Calculations on the V_Ga[0] defect in GaNiY (Pnma, orthorhombic) (24-atom supercell, referenced to the pure elements) with r²SCAN yield a ΔEf of 2.4 eV.
With HSE06, we obtain for the O_i[0] defect in S5SeZn6 (C222, orthorhombic) (24-atom supercell, referenced to the pure elements) a ΔEf of 0.4 eV.
Calculations on the V_Pb[0] defect (site 2 of 5) in Pb5SeSn3Te7 (Cm, monoclinic) (48-atom supercell, referenced to the pure elements) with r²SCAN yield a ΔEf of 1.5 eV.
Calculations on a neutral Al-on-Ca antisite (4-fold site) in Ca4ZnAl (P4/mmm) (24-atom cell, from the pure elements) with mBEEF (remark: doubtful: it includes the strain energy of another functional's geometry) yield a ΔEf of -0.2 eV.
With PBEsol, we obtain for a neutral Ge-on-Si antisite (next to 3 Ge and 1 Si) in Ge3Si5 (I-42m) (64-atom cell, Ge-rich) a ΔEf of 0.0 eV.
With SevenNet-l3i5 (machine-learned potential), we obtain for a neutral Li interstitial in Sc3Cd2InO8 (Cm) (28-atom cell, from the pure elements) a ΔEf of -0.5 eV.
With r²SCAN, we obtain for the V_Ru[0] defect in monostrontium ruthenate (SrRuO3) (R-3c, rhombohedral) (30-atom supercell, referenced to the pure elements) a ΔEf of 2.1 eV.
Calculations on the V_Cd[0] defect (site 2 of 4) in Cd6SSe5 (Cmmm, orthorhombic) (24-atom supercell, referenced to the pure elements) with r²SCAN yield a ΔEf of 2.8 eV.
With optB88-vdW, we obtain for the Pt_Pd[0] defect in PdPtSi (P4/nmm, tetragonal) (24-atom supercell, referenced to the pure elements) (remark: doubtful: it includes the strain energy of another functional's geometry) a ΔEf of 0.1 eV.
With PET-OMAD-S (machine-learned potential), we obtain for the Mg_Al[0] defect in AlCaMg (C2/m, monoclinic) (36-atom supercell, referenced to the pure elements) a ΔEf of 0.3 eV.
With PBEsol, we obtain for the V_Al[0] defect (next to 12 Al) in Al7Ta (Fm-3m, cubic) (64-atom supercell, Al-rich conditions) (remark: doubtful) a ΔEf of 0.0 eV.
Calculations on the V_S[0] defect (site 2 of 2) in Cd2S3SeZn2 (Fmm2, orthorhombic) (32-atom supercell, referenced to the pure elements) with PBEsol yield a ΔEf of 2.8 eV.
Calculations on the V_Fr[0] defect in FrNa2P (Pmmn, orthorhombic) (32-atom supercell, referenced to the pure elements) with HSE06 (remark: doubtful: it includes the strain energy of another functional's geometry) yield a ΔEf of 1.6 eV.
With GAM, we obtain for the V_Pt[0] defect (next to 2 Mo, 6 Ni and 4 Pt) in MoNi5Pt6 (Cmmm, orthorhombic) (36-atom supercell, referenced to the pure elements) (remark: doubtful: it includes the strain energy of another functional's geometry) a ΔEf of 2.2 eV.
With PBEsol, we obtain for the V_Pd[0] defect (site 2 of 3) in Cu6LaPd6 (C2/m, monoclinic) (26-atom supercell, referenced to the pure elements) a ΔEf of 1.5 eV.
Calculations on a neutral H interstitial in Cd4SSeTe2 (P-4m2) (32-atom cell, from the pure elements) with HSE06 (remark: doubtful: it includes the strain energy of another functional's geometry) yield a ΔEf of 1.7 eV.